Calculated properties

Within r2SCAN+rVV10, BeGa2Se4 (space group I-4) is found to have a volumetric mass density of 5.00 g/cm3, an energy relative to competing phases of -10 meV/atom and a crystal binding energy relative to isolated atoms of 3.74 eV/atom.
CsSrBi (space group F-43m) was studied in r2SCAN+rVV10, where its volumetric mass density equals 4.69 g/cm3, its energy relative to competing phases equals 242 meV/atom and its crystal binding energy relative to isolated atoms equals 2.42 eV/atom.
Within r2SCAN, RaTi2As2O (space group P4/mmm) is found to have a volumetric mass density of 6.49 g/cm3, an energy relative to competing phases of -53 meV/atom, a crystal binding energy relative to isolated atoms of 5.01 eV/atom and a DOS at the Fermi level of 0.08 per eV per atom.
Li3MoBr6 (space group R3m) was studied in r2SCAN+D4, where its volumetric mass density equals 3.86 g/cm3 and its energy relative to competing phases equals 61 meV/atom.
Cs2KP (space group P63/mmc) was studied in r2SCAN, where its volumetric mass density equals 3.33 g/cm3, its energy relative to competing phases equals -10 meV/atom and its crystal binding energy relative to isolated atoms equals 1.73 eV/atom.
Within r2SCAN+U, MgZnFe4O8 (space group R3m) is found to have a volumetric mass density of 4.92 g/cm3 and an energy relative to competing phases of 4 meV/atom.
Within r2SCAN, Sr2YNbO6 (space group P21/c) is found to have a volumetric mass density of 5.34 g/cm3, an energy relative to competing phases of -34 meV/atom and a crystal binding energy relative to isolated atoms of 6.51 eV/atom.
Within r2SCAN+rVV10, Mg(BH4)2 (space group P-3m1) is found to have a volumetric mass density of 0.91 g/cm3, an energy relative to competing phases of 111 meV/atom and a crystal binding energy relative to isolated atoms of 3.15 eV/atom. Measurements on Mg(BH4)2 (γ, Ia-3d) find a density of 0.55 g/cm³.
spinel MgSc2Se4 (space group Fd-3m) was studied in r2SCAN, where its volumetric mass density equals 4.10 g/cm3, its energy relative to competing phases equals -6 meV/atom and its crystal binding energy relative to isolated atoms equals 4.67 eV/atom.
Ta9C3H8 (space group P3m1) was studied in r2SCAN, where its volumetric mass density equals 14.01 g/cm3, its crystal binding energy relative to isolated atoms equals 5.98 eV/atom and its DOS at the Fermi level equals 0.38 per eV per atom.
Ta5S8 (space group P2/m) (NSP calculation) was studied in r2SCAN+rVV10, where its volumetric mass density equals 8.26 g/cm3, its crystal binding energy relative to isolated atoms equals 6.32 eV/atom and its DOS at the Fermi level equals 0.212 per eV per atom.
Within r2SCAN, InOsO4 (space group I41md) is found to have a volumetric mass density of 8.63 g/cm3, an energy relative to competing phases of 28 meV/atom and a crystal binding energy relative to isolated atoms of 5.02 eV/atom.
Ca4La2Au2Cd (space group Immm) was studied in r2SCAN, where its volumetric mass density equals 5.53 g/cm3, its energy relative to competing phases equals 58 meV/atom, its crystal binding energy relative to isolated atoms equals 3.15 eV/atom and its DOS at the Fermi level equals 0.99 per eV per atom.
ThMnNi4 (space group F-43m) was studied in r2SCAN, where its volumetric mass density equals 10.15 g/cm3, its crystal binding energy relative to isolated atoms equals 4.96 eV/atom and its DOS at the Fermi level equals 0.37 per eV per atom.
BaAlBO4 (space group R3) was studied in r2SCAN, where its volumetric mass density equals 4.20 g/cm3 and its crystal binding energy relative to isolated atoms equals 6.40 eV/atom.
Within r2SCAN+U+rVV10, KLiMn2O4 (space group P21/m) is found to have a volumetric mass density of 4.12 g/cm3 and an energy relative to competing phases of 20 meV/atom.
Within r2SCAN+rVV10, AgMnF6 (space group P-1) is found to have a volumetric mass density of 4.71 g/cm3, an energy relative to competing phases of -60 meV/atom and a crystal binding energy relative to isolated atoms of 3.68 eV/atom.
LaMoO3 (space group R-3c) was studied in r2SCAN+U, where its volumetric mass density equals 7.01 g/cm3 and its energy relative to competing phases equals 27 meV/atom.
Within r2SCAN, IrAu2Zn3 (space group Amm2) is found to have a volumetric mass density of 14.43 g/cm3, an energy relative to competing phases of 6 meV/atom, a crystal binding energy relative to isolated atoms of 3.29 eV/atom and a DOS at the Fermi level of 0.27 per eV per atom.
CaRu2 (space group Fd-3m) was studied in r2SCAN, where its volumetric mass density equals 7.49 g/cm3, its energy relative to competing phases equals 99 meV/atom, its crystal binding energy relative to isolated atoms equals 4.79 eV/atom and its DOS at the Fermi level equals 0.86 per eV per atom.
Within r2SCAN+U, Co2OF3 (space group Imma) is found to have a volumetric mass density of 4.78 g/cm3 and an energy relative to competing phases of 60 meV/atom.
MgMn2Sb2 (space group P-3m1) was studied in r2SCAN, where its volumetric mass density equals 5.20 g/cm3 and its crystal binding energy relative to isolated atoms equals 2.92 eV/atom.
Within r2SCAN, BaFe2O2S2 (space group C2/m) is found to have a volumetric mass density of 3.92 g/cm3 and a crystal binding energy relative to isolated atoms of 4.87 eV/atom.
CaZn2N2 (space group P-3m1) was studied in r2SCAN+rVV10, where its volumetric mass density equals 5.44 g/cm3, its energy relative to competing phases equals -108 meV/atom and its crystal binding energy relative to isolated atoms equals 3.63 eV/atom.